DFT results

strontium iridium boride SrIr2B2 (Fddd) by BLYP -> average DOS within approximately ±0.4 eV of the Fermi level 0.197 states/eV per atom